Simulation summary

Within DFT-LDA, ordered Si0.25Ge0.75O2 (P2) (remark: doubtful: it includes the strain energy of another functional's geometry) is found to have an energy of mixing from GeO2 and SiO2 in the Pbcn structure of 13.03 meV/atom.
Within DFT-LDA, Si3GeO8 (P2) (remark: doubtful: it includes the strain energy of another functional's geometry) is found to have an energy of mixing from GeO2 and SiO2 in the Pbcn structure of 14.70 meV/atom.